DFT results

Ge2In2STe4 (space group P-3m1) / SCAN+rVV10 (remark: doubtful: the cell isn't fully relaxed) / enthalpy of formation: -0.19 eV atom⁻¹
BaAu2BP (space group I4mm, #107) / vdW-DF (remark: doubtful: it relaxed to a cell whose proportions differ from the given one's by over 8%) / enthalpy of formation: -0.39 eV atom⁻¹
RhAg (space group Pm-3m, #221) / optB88-vdW / enthalpy of formation: 0.44 eV atom⁻¹
CsGaNH (space group P3m1) / PET-OMat-S (machine-learned potential) / enthalpy of formation: -0.05 eV atom⁻¹
Ba2SrCl6 (space group P-62m, #189) / AM05 (remark: doubtful: it includes the strain energy of another functional's geometry) / enthalpy of formation: -2.49 eV atom⁻¹
Ta2WVC4 (space group Amm2, #38) / r2SCAN / enthalpy of formation: -0.23 eV atom⁻¹
VIr (space group P21/m, #11) / r2SCAN / enthalpy of formation: -0.53 eV atom⁻¹
CsHSe (space group P21/m, #11) / MACE-MPA-0 (machine-learned potential) (remark: doubtful: it relaxed to a cell whose proportions differ from the given one's by over 8%) / enthalpy of formation: -0.76 eV atom⁻¹ [experiment: CsHSe (Pm-3m): formation enthalpy = -36.7 kcal/mol (298 K)]
ordered Cs0.5Rb0.5S (space group Imm2, #44) / GAM / enthalpy of formation: -0.84 eV atom⁻¹
BaCaScNbO6 (space group F-43m, #216) / PBEsol / enthalpy of formation: -3.15 eV atom⁻¹
W3RuN4 (space group P-3m1, #164) / HSE06 / enthalpy of formation: -0.02 eV atom⁻¹
Zr5MoN6 (space group P-6m2, #187) / MS-PBEl / enthalpy of formation: -1.33 eV atom⁻¹
Y3Au2Ge (space group P4/mmm, #123) / BLYP / enthalpy of formation: -0.85 eV atom⁻¹
Mo2Ru3 (space group I4/mmm, #139) / r2SCAN+SOC (remark: doubtful: it includes the strain energy of another functional's geometry) / enthalpy of formation: 0.23 eV atom⁻¹
Mg2LaTaO6 (space group P21/c, #14) / PBEsol / enthalpy of formation: -2.93 eV atom⁻¹
Sn5GeSi4C2 (space group Cm, #8) / r2SCAN / enthalpy of formation: 0.35 eV atom⁻¹
Rb2PdH4 (space group P42/mnm, #136) / optB86b-vdW / enthalpy of formation: -0.30 eV atom⁻¹
Nb3VS10 (space group Pm, #6) / r2SCAN (remark: doubtful: it includes the strain energy of another functional's geometry) / enthalpy of formation: -0.83 eV atom⁻¹
Ti2InS (space group R3m, #160) / PET-MAD-S 1.6 (machine-learned potential) / enthalpy of formation: -0.93 eV atom⁻¹
InB3PSb3 (space group Pmm2, #25) / HSE06 / enthalpy of formation: 0.24 eV atom⁻¹
SrMgCuSi2 (space group I-4m2, #119) / PET-OMat-S (machine-learned potential) / enthalpy of formation: -0.32 eV atom⁻¹
RhLi2Ga (space group P4/mmm) / PBEsol / enthalpy of formation: -0.39 eV atom⁻¹
Ga5N2P3 (space group Imm2, #44) / PET-OMAD-S (machine-learned potential) / enthalpy of formation: -0.32 eV atom⁻¹
YScZr (space group P3m1, #156) / r2SCAN / enthalpy of formation: 0.10 eV atom⁻¹
KCaP (space group P4/nmm, #129) / r2SCAN / enthalpy of formation: -0.96 eV atom⁻¹
Nb8Pd (space group I4/mmm, #139) / MACE-MPA-0 (machine-learned potential) / enthalpy of formation: -0.08 eV atom⁻¹
Ga4NP2As (space group Pmm2, #25) / rSCAN (remark: doubtful: it includes the strain energy of another functional's geometry) / enthalpy of formation: -0.40 eV atom⁻¹
YMn2GeSi (space group I4mm, #107) / LDA (remark: doubtful: it includes the strain energy of another functional's geometry) / enthalpy of formation: -0.56 eV atom⁻¹
Sr2Ir2GaSn (space group P4mm) / MS2 (remark: doubtful: it includes the strain energy of another functional's geometry) / enthalpy of formation: -0.45 eV atom⁻¹
HfNb2TaC4 (space group Pmmm) / r2SCAN / enthalpy of formation: -0.83 eV atom⁻¹
Cs3RbNa2As2 (space group P3m1, #156) / PBEsol / enthalpy of formation: -0.34 eV atom⁻¹
Ti6PdIn (space group Pm-3, #200) / rVV10 / enthalpy of formation: -0.19 eV atom⁻¹